BiAgK$_{4}$Se (Imma)
functional: G0W0 from r²SCAN (with r²SCAN's spin-orbit coupling added)
calculated direct QP gap (G₀W₀+SOC): 1.75 eV
calculated difference between the direct and fundamental band gaps (G0W0+SOC): 0.09 eV

MgTlLiNaSbSe$_{4}$ (P6$_{3}$mc)
functional: G0W0 from r²SCAN (with r²SCAN's spin-orbit coupling added)
calculated direct QP gap (G₀W₀+SOC): 1.25 eV
calculated difference between the direct and fundamental band gaps (G0W0+SOC): 0.05 eV

MoAs$_{2}$Te$_{2}$ (P3m1)
functional: G0W0 from r²SCAN (with r²SCAN's spin-orbit coupling added)
calculated direct QP gap (G₀W₀+SOC): 1.15 eV
calculated difference between the direct and fundamental band gaps (G0W0+SOC): 0.23 eV

Al$_{3}$YC$_{3}$ (P6$_{3}$/mmc)
functional: G0W0 from r²SCAN (with r²SCAN's spin-orbit coupling added)
calculated direct QP gap (G₀W₀+SOC): 1.72 eV
calculated difference between the direct and fundamental band gaps (G0W0+SOC): 1.05 eV